Relaxed structures from a DFT study of Si2H6 adsorbed on Si-terminated CoSi2(111) precovered with 3.4 (EtCp) per nm²

They can include metastable forms and reference structures, such as a clean host or a free molecule. Learned potentials proposed many of the starting structures, and made any amorphous part.

A slab (C35Co48H51Si98), relaxed in rev-vdW-DF2 with the first 72 atoms held:
232
Lattice="13.1029 0 0 -6.5515 11.3475 0 0 0 32.5" pbc="T T F"
Si 4.368 0 6
Si 10.919 0 6
Si 1.092 1.891 6
Si 7.643 1.891 6
Si -2.184 3.783 6
Si 4.368 3.783 6
Si 1.092 5.674 6
Si 7.643 5.674 6
Si -2.184 7.565 6
Si 4.368 7.565 6
Si -5.46 9.456 6
Si 1.092 9.456 6
Co 2.184 0 6.772
Co 8.735 0 6.772
Co -1.092 1.891 6.772
Co 5.46 1.891 6.772
Co 2.184 3.783 6.772
Co 8.735 3.783 6.772
Co -1.092 5.674 6.772
Co 5.459 5.674 6.772
Co -4.368 7.565 6.772
Co 2.184 7.565 6.772
Co -1.092 9.456 6.772
Co 5.459 9.456 6.772
Si 0 0 7.544
Si 6.551 0 7.544
Si 3.276 1.891 7.544
Si 9.827 1.891 7.544
Si 0 3.783 7.544
Si 6.551 3.783 7.544
Si -3.276 5.674 7.544
Si 3.276 5.674 7.544
Si 0 7.565 7.544
Si 6.551 7.565 7.544
Si -3.276 9.456 7.544
Si 3.276 9.456 7.544
Si 2.184 0 9.088
Si 8.735 0 9.088
Si -1.092 1.891 9.088
Si 5.46 1.891 9.088
Si 2.184 3.783 9.088
Si 8.735 3.783 9.088
Si -1.092 5.674 9.088
Si 5.459 5.674 9.088
Si -4.368 7.565 9.088
Si 2.184 7.565 9.088
Si -1.092 9.456 9.088
Si 5.459 9.456 9.088
Co 0 0 9.861
Co 6.551 0 9.861
Co 3.276 1.891 9.861
Co 9.827 1.891 9.861
Co 0 3.783 9.861
Co 6.551 3.783 9.861
Co -3.276 5.674 9.861
Co 3.276 5.674 9.861
Co 0 7.565 9.861
Co 6.551 7.565 9.861
Co -3.276 9.456 9.861
Co 3.276 9.456 9.861
Si 4.368 0 10.633
Si 10.919 0 10.633
Si 1.092 1.891 10.633
Si 7.643 1.891 10.633
Si -2.184 3.783 10.633
Si 4.368 3.783 10.633
Si 1.092 5.674 10.633
Si 7.643 5.674 10.633
Si -2.184 7.565 10.633
Si 4.368 7.565 10.633
Si -5.46 9.456 10.633
Si 1.092 9.456 10.633
Si 6.543 0.005 12.18
Si 13.072 0.005 12.186
Si 3.284 1.919 12.177
Si 9.824 1.883 12.167
Si 0.005 3.794 12.169
Si 6.556 3.76 12.185
Si 3.279 5.671 12.178
Si 9.809 5.676 12.181
Si 0.022 7.585 12.173
Si 6.544 7.567 12.169
Si 3.293 9.431 12.186
Si -3.284 9.478 12.161
Co 4.361 0.019 12.945
Co 1.095 1.896 12.926
Co 10.912 3.776 12.923
Co -2.178 7.582 12.92
Co 7.628 9.464 12.932
Co 7.655 1.859 12.967
Co 4.387 3.807 12.98
Co 1.103 5.684 12.955
Co 7.609 5.669 12.969
Co 4.385 7.537 12.972
Co 1.121 9.491 12.956
Co 4.329 11.34 12.981
Si -4.365 7.577 13.617
Si 2.176 0.013 13.687
Si -1.088 1.897 13.663
Si 5.458 1.902 13.705
Si 2.18 3.791 13.693
Si 8.738 3.774 13.661
Si -1.087 5.679 13.66
Si 2.185 7.563 13.704
Si 5.456 9.449 13.697
Si -1.091 9.471 13.651
Si 8.734 0.005 13.82
Si 5.447 5.676 13.818
Si -2.152 3.775 15.223
Si -2.131 7.586 15.225
Si -5.443 9.478 15.232
Si 4.29 0.019 15.261
Si 10.855 0.029 15.301
Si 1.122 1.891 15.254
Si 7.681 1.854 15.281
Si 4.356 3.843 15.323
Si 1.048 5.679 15.319
Si 7.572 5.694 15.275
Si 4.364 7.52 15.294
Si 1.121 9.501 15.271
Co -1.064 1.903 15.937
Co 8.726 3.786 15.931
Co -1.136 5.673 15.949
Co -4.334 7.564 15.866
Co -1.058 9.461 15.919
Co 5.458 1.921 15.981
Co 2.17 3.765 15.962
Co 2.158 7.595 15.976
Co 5.443 9.456 15.979
Co -4.419 11.346 16.041
Co 8.72 0.037 16.35
Co 5.443 5.719 16.286
Si 9.805 5.67 16.496
Si 6.407 0.007 16.589
Si 13.055 0.001 16.567
Si 6.58 3.753 16.636
Si 3.286 9.406 16.631
Si 6.657 7.675 16.721
Si -3.224 9.414 16.68
Si 3.3 1.934 16.781
Si 9.909 2.021 16.775
Si 0.024 3.784 16.838
Si 3.104 5.674 16.847
Si -0.007 7.59 16.836
C -1.709 5.681 17.933
C -4.55 11.256 18.102
C 5.591 6.408 18.207
C 8.597 0.796 18.309
C 6.025 5.002 18.379
H -2.719 5.624 18.438
C 2.803 1.135 18.547
H 7.582 1.163 18.485
C -0.921 4.488 18.509
H 4.606 6.752 18.516
C -1.031 6.936 18.486
C -3.711 10.024 18.482
C 2.442 10.766 18.521
H 1.558 5.609 18.564
H -1.719 7.787 18.624
H -5.53 11.218 18.614
C 9.751 1.665 18.728
H -1.564 3.623 18.73
H 5.27 4.293 18.735
C 6.711 7.285 18.683
H 1.696 9.99 18.723
C 2.635 5.734 18.779
H -4.287 9.226 18.971
H -0.406 1.53 19.145
H 2.196 1.892 19.073
C 7.306 5.083 19.101
H 2.617 7.961 19.244
H 6.449 8.212 19.209
C 3.74 10.803 19.196
C 3.946 0.587 19.329
C 10.732 0.745 19.331
H 5.45 2.076 19.255
H 9.526 2.6 19.258
C 7.684 6.382 19.305
C -2.59 10.577 19.274
H 3.065 3.595 19.394
H 7.847 4.203 19.452
H -3.483 7.277 19.512
H 4.283 9.912 19.512
C 2.871 6.958 19.587
C 3.112 4.646 19.663
C -0.313 5.086 19.728
H -1.821 9.95 19.73
C -0.419 6.443 19.75
C 12.013 1.201 19.955
C 4.932 1.467 20.026
C 8.82 6.864 20.153
H 6.554 0.025 20.281
H 6.372 10.583 20.268
H 11.818 2.112 20.55
H 0.153 4.486 20.513
H 9.838 4.964 20.554
H 0.689 8.086 20.564
H 4.385 2.196 20.651
H 8.46 7.728 20.743
C 12.699 0.155 20.832
C 3.579 5.177 20.829
C 3.432 6.626 20.79
C 5.956 0.728 20.881
C -0.103 7.38 20.875
H -0.999 8.013 21.037
C 9.397 5.813 21.1
H 0.547 0.54 21.231
H 6.649 1.441 21.349
H 5.951 7.766 21.363
H 3.575 8.589 21.602
H 5.465 0.151 21.68
H 8.674 2.683 21.738
H 4.008 4.618 21.663
H -2.91 6.245 21.722
H 2.119 10.496 21.741
H 5.51 11.218 21.684
H 8.613 5.416 21.763
C 3.842 7.559 21.888
H 1.182 6.086 22.064
C 0.282 6.705 22.188
C 5.337 7.489 22.231
H -0.529 6.054 22.548
H 5.632 6.472 22.531
H 10.847 2.22 22.7
H 3.26 7.331 22.8
Si 9.376 2.051 22.895
H 0.487 7.454 22.967
H 5.582 8.172 23.058
Si 2.25 11.129 23.085
H 0.954 10.983 23.814
H 3.306 10.403 23.857
H 8.987 2.787 24.137

A slab (C35Co48H51Si98), relaxed in rev-vdW-DF2 with the first 72 atoms held:
232
Lattice="13.1029 0 0 -6.5515 11.3475 0 0 0 32.5" pbc="T T F"
Si 4.368 0 6
Si 10.919 0 6
Si 1.092 1.891 6
Si 7.643 1.891 6
Si -2.184 3.783 6
Si 4.368 3.783 6
Si 1.092 5.674 6
Si 7.643 5.674 6
Si -2.184 7.565 6
Si 4.368 7.565 6
Si -5.46 9.456 6
Si 1.092 9.456 6
Co 2.184 0 6.772
Co 8.735 0 6.772
Co -1.092 1.891 6.772
Co 5.46 1.891 6.772
Co 2.184 3.783 6.772
Co 8.735 3.783 6.772
Co -1.092 5.674 6.772
Co 5.459 5.674 6.772
Co -4.368 7.565 6.772
Co 2.184 7.565 6.772
Co -1.092 9.456 6.772
Co 5.459 9.456 6.772
Si 0 0 7.544
Si 6.551 0 7.544
Si 3.276 1.891 7.544
Si 9.827 1.891 7.544
Si 0 3.783 7.544
Si 6.551 3.783 7.544
Si -3.276 5.674 7.544
Si 3.276 5.674 7.544
Si 0 7.565 7.544
Si 6.551 7.565 7.544
Si -3.276 9.456 7.544
Si 3.276 9.456 7.544
Si 2.184 0 9.088
Si 8.735 0 9.088
Si -1.092 1.891 9.088
Si 5.46 1.891 9.088
Si 2.184 3.783 9.088
Si 8.735 3.783 9.088
Si -1.092 5.674 9.088
Si 5.459 5.674 9.088
Si -4.368 7.565 9.088
Si 2.184 7.565 9.088
Si -1.092 9.456 9.088
Si 5.459 9.456 9.088
Co 0 0 9.861
Co 6.551 0 9.861
Co 3.276 1.891 9.861
Co 9.827 1.891 9.861
Co 0 3.783 9.861
Co 6.551 3.783 9.861
Co -3.276 5.674 9.861
Co 3.276 5.674 9.861
Co 0 7.565 9.861
Co 6.551 7.565 9.861
Co -3.276 9.456 9.861
Co 3.276 9.456 9.861
Si 4.368 0 10.633
Si 10.919 0 10.633
Si 1.092 1.891 10.633
Si 7.643 1.891 10.633
Si -2.184 3.783 10.633
Si 4.368 3.783 10.633
Si 1.092 5.674 10.633
Si 7.643 5.674 10.633
Si -2.184 7.565 10.633
Si 4.368 7.565 10.633
Si -5.46 9.456 10.633
Si 1.092 9.456 10.633
Si 6.539 0.004 12.18
Si 13.075 0.004 12.186
Si 3.281 1.918 12.177
Si 9.825 1.881 12.166
Si 0.007 3.791 12.171
Si 6.555 3.763 12.184
Si 3.279 5.67 12.178
Si 9.809 5.676 12.18
Si 0.022 7.582 12.171
Si 6.545 7.57 12.171
Si 3.294 9.43 12.186
Si -3.286 9.477 12.161
Co 4.355 0.018 12.949
Co 1.096 1.894 12.931
Co 10.913 3.775 12.921
Co -2.178 7.581 12.919
Co 7.63 9.465 12.94
Co 7.655 1.86 12.962
Co 4.386 3.806 12.977
Co 1.104 5.682 12.955
Co 7.609 5.671 12.97
Co 4.386 7.537 12.97
Co 1.12 9.489 12.953
Co 4.331 11.338 12.975
Si -4.364 7.577 13.623
Si -1.091 9.47 13.642
Si 2.174 0.012 13.705
Si -1.089 1.895 13.663
Si 5.458 1.901 13.695
Si 2.18 3.79 13.699
Si 8.738 3.774 13.655
Si -1.088 5.678 13.656
Si 2.185 7.562 13.701
Si 5.456 9.448 13.701
Si 8.737 0.005 13.812
Si 5.446 5.676 13.816
Si -2.154 3.775 15.22
Si -2.132 7.585 15.222
Si -5.442 9.486 15.246
Si 4.284 0.017 15.267
Si 10.863 0.025 15.294
Si 1.124 1.881 15.263
Si 7.685 1.857 15.273
Si 4.352 3.839 15.318
Si 1.05 5.672 15.319
Si 7.569 5.702 15.276
Si 4.362 7.519 15.292
Si 1.128 9.498 15.264
Co -1.067 1.904 15.937
Co 8.723 3.793 15.924
Co -1.134 5.672 15.943
Co -4.332 7.572 15.873
Co -1.051 9.458 15.905
Co 5.462 1.919 15.967
Co 2.171 3.755 15.97
Co 2.157 7.591 15.973
Co 5.445 9.45 15.986
Co 2.132 -0.001 16.08
Co 8.727 0.038 16.329
Co 5.435 5.718 16.284
Si 9.806 5.674 16.491
Si 6.415 0.006 16.562
Si 13.04 0.003 16.582
Si 6.575 3.755 16.621
Si 3.286 9.405 16.629
Si 6.658 7.668 16.729
Si -3.211 9.414 16.689
Si 3.313 1.936 16.8
Si 9.906 2.026 16.767
Si 0.023 3.781 16.836
Si 3.099 5.669 16.85
Si -0.008 7.587 16.834
C -1.711 5.68 17.924
C -4.441 11.254 18.149
C 5.581 6.403 18.208
C 8.579 0.792 18.277
H 7.56 1.147 18.449
C 5.99 4.987 18.363
H -2.723 5.62 18.427
C -0.926 4.486 18.499
H 4.602 6.764 18.517
C -1.038 6.934 18.483
C -3.583 10.026 18.508
C 2.438 10.767 18.5
C 2.911 1.138 18.588
H 1.557 5.587 18.567
H -1.729 7.782 18.623
C 9.714 1.677 18.715
H -1.572 3.622 18.716
H 5.224 4.285 18.706
C 6.719 7.253 18.69
H 1.696 9.987 18.7
H -5.42 11.209 18.66
C 2.63 5.75 18.78
H -4.133 9.236 19.042
H 2.315 1.88 19.147
C 7.269 5.037 19.091
H -0.46 1.608 19.213
H 5.587 2.092 19.211
H 9.468 2.61 19.241
H 2.533 7.985 19.179
H 6.48 8.183 19.22
C -2.428 10.589 19.245
C 3.725 10.823 19.198
C 4.091 0.598 19.32
C 10.693 0.771 19.339
C 7.673 6.326 19.305
H 7.79 4.144 19.439
H 3.111 3.642 19.469
H 4.276 9.94 19.524
C 2.82 7.004 19.553
H -3.495 7.218 19.554
C 3.13 4.703 19.702
C -0.322 5.08 19.721
C -0.43 6.436 19.748
H -1.634 9.967 19.667
C 11.944 1.256 20
C 5.087 1.487 19.997
C 8.806 6.776 20.173
H 6.695 0.027 20.268
H 6.375 10.676 20.31
H 0.141 4.478 20.507
H 9.832 4.868 20.517
H 4.543 2.222 20.62
H 11.704 2.155 20.597
H 0.656 8.082 20.587
C 3.373 6.725 20.773
H 8.435 7.615 20.79
C 12.636 0.223 20.885
C 6.13 0.77 20.852
C 3.567 5.284 20.856
C -0.133 7.367 20.883
H -1.037 7.989 21.039
C 9.381 5.695 21.087
H 0.449 0.642 21.327
H 6.855 1.487 21.266
H 5.782 8.146 21.279
H -4.535 9.867 21.411
H 3.345 8.7 21.586
H 5.657 0.241 21.693
H 3.999 4.762 21.713
H 8.596 5.274 21.734
H -2.932 6.111 21.729
H 5.425 11.239 21.702
C 3.723 7.699 21.858
H 1.149 6.075 22.08
C 0.242 6.684 22.195
C 5.227 7.775 22.154
H 5.635 6.785 22.408
H -2.359 9.362 22.362
H -0.568 6.022 22.538
Si -3.676 10.019 22.619
H 3.197 7.41 22.786
H 3.102 0.127 22.875
H 0.427 7.428 22.983
H 5.427 8.452 22.998
H 8.166 7.542 24.161
Si -4.7 8.988 24.458
H 7.089 9.627 24.768
H -3.83 9.086 25.668

A slab (C35Co48H51Si98), relaxed in rev-vdW-DF2 with the first 72 atoms held:
232
Lattice="13.1029 0 0 -6.5515 11.3475 0 0 0 32.5" pbc="T T F"
Si 4.368 0 6
Si 10.919 0 6
Si 1.092 1.891 6
Si 7.643 1.891 6
Si -2.184 3.783 6
Si 4.368 3.783 6
Si 1.092 5.674 6
Si 7.643 5.674 6
Si -2.184 7.565 6
Si 4.368 7.565 6
Si -5.46 9.456 6
Si 1.092 9.456 6
Co 2.184 0 6.772
Co 8.735 0 6.772
Co -1.092 1.891 6.772
Co 5.46 1.891 6.772
Co 2.184 3.783 6.772
Co 8.735 3.783 6.772
Co -1.092 5.674 6.772
Co 5.459 5.674 6.772
Co -4.368 7.565 6.772
Co 2.184 7.565 6.772
Co -1.092 9.456 6.772
Co 5.459 9.456 6.772
Si 0 0 7.544
Si 6.551 0 7.544
Si 3.276 1.891 7.544
Si 9.827 1.891 7.544
Si 0 3.783 7.544
Si 6.551 3.783 7.544
Si -3.276 5.674 7.544
Si 3.276 5.674 7.544
Si 0 7.565 7.544
Si 6.551 7.565 7.544
Si -3.276 9.456 7.544
Si 3.276 9.456 7.544
Si 2.184 0 9.088
Si 8.735 0 9.088
Si -1.092 1.891 9.088
Si 5.46 1.891 9.088
Si 2.184 3.783 9.088
Si 8.735 3.783 9.088
Si -1.092 5.674 9.088
Si 5.459 5.674 9.088
Si -4.368 7.565 9.088
Si 2.184 7.565 9.088
Si -1.092 9.456 9.088
Si 5.459 9.456 9.088
Co 0 0 9.861
Co 6.551 0 9.861
Co 3.276 1.891 9.861
Co 9.827 1.891 9.861
Co 0 3.783 9.861
Co 6.551 3.783 9.861
Co -3.276 5.674 9.861
Co 3.276 5.674 9.861
Co 0 7.565 9.861
Co 6.551 7.565 9.861
Co -3.276 9.456 9.861
Co 3.276 9.456 9.861
Si 4.368 0 10.633
Si 10.919 0 10.633
Si 1.092 1.891 10.633
Si 7.643 1.891 10.633
Si -2.184 3.783 10.633
Si 4.368 3.783 10.633
Si 1.092 5.674 10.633
Si 7.643 5.674 10.633
Si -2.184 7.565 10.633
Si 4.368 7.565 10.633
Si -5.46 9.456 10.633
Si 1.092 9.456 10.633
Si 6.538 0.003 12.18
Si 13.076 0.003 12.187
Si 3.281 1.917 12.177
Si 9.826 1.881 12.166
Si 0.007 3.79 12.171
Si 6.555 3.764 12.184
Si 3.279 5.67 12.178
Si 9.809 5.676 12.181
Si 0.021 7.581 12.171
Si 6.546 7.57 12.171
Si 3.293 9.43 12.186
Si -3.286 9.476 12.162
Co 4.354 0.016 12.949
Co 1.096 1.893 12.933
Co 10.913 3.774 12.922
Co -2.178 7.58 12.92
Co 7.63 9.464 12.941
Co 7.655 1.86 12.96
Co 4.386 3.806 12.976
Co 1.103 5.681 12.954
Co 7.609 5.671 12.971
Co 4.385 7.537 12.97
Co 1.119 9.488 12.951
Co 4.332 11.338 12.975
Si -4.363 7.577 13.627
Si -1.091 9.469 13.646
Si 2.174 0.011 13.707
Si -1.089 1.894 13.663
Si 5.458 1.9 13.689
Si 2.18 3.79 13.698
Si 8.738 3.774 13.656
Si -1.088 5.678 13.658
Si 2.185 7.561 13.7
Si 5.456 9.448 13.702
Si 8.736 0.004 13.808
Si 5.446 5.676 13.816
Si -2.154 3.774 15.221
Si -2.133 7.584 15.224
Si -5.441 9.485 15.248
Si 4.283 0.013 15.267
Si 10.864 0.025 15.293
Si 1.126 1.879 15.265
Si 7.687 1.858 15.269
Si 4.352 3.84 15.316
Si 1.049 5.672 15.319
Si 7.57 5.703 15.277
Si 4.362 7.518 15.292
Si 1.125 9.494 15.261
Co -1.065 1.904 15.937
Co 8.724 3.792 15.925
Co -1.134 5.67 15.945
Co -4.331 7.572 15.879
Co -1.054 9.455 15.911
Co 5.463 1.919 15.958
Co 2.171 3.757 15.969
Co 2.157 7.591 15.973
Co 5.444 9.449 15.986
Co -4.418 11.343 16.085
Co 8.724 0.035 16.319
Co 5.434 5.717 16.283
Si 9.806 5.673 16.494
Si 6.415 0.005 16.553
Si 13.039 0.002 16.581
Si 6.575 3.755 16.616
Si 3.284 9.405 16.626
Si 6.657 7.666 16.729
Si -3.211 9.413 16.707
Si 3.314 1.937 16.788
Si 9.906 2.022 16.765
Si 0.026 3.78 16.838
Si -0.008 7.585 16.839
Si 3.097 5.67 16.853
C -1.706 5.673 17.927
C 5.579 6.4 18.207
C -4.429 11.263 18.156
C 8.573 0.786 18.266
H 7.556 1.147 18.437
C 5.987 4.983 18.361
H -2.719 5.612 18.427
C -0.921 4.478 18.504
H 4.601 6.761 18.517
C -1.035 6.927 18.489
C -3.582 10.034 18.53
C 2.42 10.756 18.484
C 2.931 1.146 18.578
H 1.555 5.602 18.572
H -1.727 7.775 18.628
C 9.713 1.661 18.711
H -1.567 3.614 18.721
H 5.22 4.281 18.704
C 6.718 7.248 18.689
H 1.67 9.982 18.679
H -5.409 11.231 18.664
C 2.629 5.755 18.785
H 2.341 1.891 19.14
H 5.656 2.04 19.103
C 7.267 5.031 19.087
H -4.136 9.25 19.068
H -0.466 1.574 19.21
H 9.473 2.591 19.243
H 2.552 7.989 19.195
H 6.48 8.177 19.221
C 3.704 10.8 19.186
C 4.116 0.609 19.306
C 10.684 0.743 19.331
C 7.673 6.32 19.3
C -2.42 10.598 19.26
H 7.788 4.138 19.433
H 3.087 3.64 19.466
H -3.493 7.208 19.535
H 4.247 9.911 19.51
C 2.831 7.004 19.564
C 3.119 4.7 19.702
C -0.319 5.072 19.727
H -1.63 9.975 19.685
C -0.429 6.429 19.755
C 5.142 1.503 19.929
C 11.941 1.206 19.994
C 8.811 6.769 20.161
H 6.348 10.605 20.243
H 6.709 0.016 20.282
H 4.63 2.296 20.504
H 0.142 4.47 20.513
H 9.834 4.859 20.499
H 11.713 2.091 20.617
H 0.651 8.078 20.596
C 12.63 0.142 20.842
C 6.166 0.807 20.822
C 3.385 6.715 20.781
H 8.449 7.61 20.78
C 3.564 5.271 20.858
C -0.134 7.357 20.892
C 9.389 5.687 21.072
H -1.041 7.975 21.054
H 6.912 1.526 21.194
H 0.454 0.539 21.277
H 5.816 8.089 21.29
H 3.39 8.687 21.602
H 5.684 0.339 21.694
H 2.6 1.815 21.71
H 3.99 4.741 21.713
H 8.606 5.267 21.722
H -2.92 6.101 21.71
H -4.635 9.669 21.743
H 5.428 11.149 21.663
C 3.75 7.679 21.869
H 1.159 6.067 22.078
C 0.25 6.672 22.2
C 5.256 7.727 22.164
H 5.645 6.728 22.413
H -2.305 9.698 22.425
H -0.556 6.005 22.545
H 3.219 7.396 22.796
Si -3.682 10.144 22.789
Si 2.736 1.13 23.029
H 0.436 7.415 22.99
H 5.474 8.398 23.009
H 3.952 1.659 23.718
H 1.538 1.475 23.855
H -4.052 9.492 24.084
